Calculated properties

compound; symmetry; system; theory; mean atomic volume [Å^3/atom]
AcRuCoO6; P312, No. 149; -1% biaxial strain in the (10-10) plane; r²SCAN; 13
Hf3TiS4Se4; P-3m1, No. 164; +0.5% biaxial strain in the (0001) plane; rev-vdW-DF2; 23
Sn3Si; Imm2, No. 44; at 1.5 GPa; SOGGA; 29
TiNbAl6; Cmme, No. 67; at 6 GPa; PBEsol; 15
Cd5Se3Te2; C2/m, No. 12; at 1.5 GPa; r²SCAN; 25
Ge6Si5C3; Cm, No. 8; at 8 GPa; r²SCAN; 16
Mg2Cd8S6TeSe3; Pm, No. 6; at 4 GPa; r²SCAN; 25
Cd3HgTe4; Pmm2; -; PET-OMat-S (machine-learned potential); 37
Ba2Zn7Cd; P-4m2, No. 115; -1% uniaxial strain along [110]; SevenNet-0 (machine-learned potential); 23
MnHg3Se4; P-43m, No. 215; +0.5% biaxial strain in the (111) plane; PBEsol; 28
α-KrF2; -; at 4 GPa; HSE06+D3; 16
SrPbH2O2ClBr; P3m1, No. 156; -0.8% uniaxial strain along [11-20]; LDA; 18
CdZn2SSe2; Imm2, No. 44; -; r²SCAN; 24
AgAlIBr3; P1, No. 1; -; PET-MAD-S 1.6 (machine-learned potential); 35
Mn5Al2C3; R-3m, No. 166; -; PBEsol; 10
TiMoGe2Si2; F222, No. 22; -; LDA; 14